{"compound": "rhombohedral Ti₈C₅", "space_group": "R-3m, no. 166", "system": "aluminum-for-titanium substitution (3-fold site), on 1 of 16 sublattice sites", "method": "r2SCAN", "mean density of states in a window of roughly ±0.4 eV centred on E_F [states/eV per atom]": 0.454}
{"compound": "cubic NiCo₄Nb", "space_group": "F-43m, no. 216", "system": "tungsten-for-niobium substitution, on 1 of 4 sublattice sites", "method": "HISS", "remark": "doubtful: the cells may be in different spin or electronic states, so their differences needn't come from the stated change", "mean density of states in a window of roughly ±0.4 eV centred on E_F [states/eV per atom]": 0.442, "spin polarization near E_F [%]": -31.29, "net spin magnetisation per cell [μ_B]": 25.21, "maximum local spin moment [μ_B]": 2.009}
{"compound": "Ti2Pd3Ag", "space_group": "P4mm", "system": "Cd substituting for Ag, 1 in 4", "method": "r2SCAN", "mean density of states in a window of roughly ±0.4 eV centred on E_F [states/eV per atom]": 0.491}
{"compound": "hexagonal Ga₄Nb₅", "space_group": "P6₃/mcm, no. 193", "system": "lithium-for-gallium substitution (9-fold site), on 1 of 16 sublattice sites", "method": "HSE06", "mean density of states in a window of roughly ±0.4 eV centred on E_F [states/eV per atom]": 0.377}